Simulation summary

Hf(HI)NI3 adsorbed on Hf/N-terminated HfN(100) by rev-vdW-DF2 -> Hf–N bond length in the adsorbate 1.90 Å